Calculated properties

HfTiCr₄ in No. 216, (1,1) superlattice by GGA-PBEsol → transverse elastic wave velocity in the polycrystal 2.881 km s⁻¹, Debye temperature Θ_D from the average sound velocity 403.0 K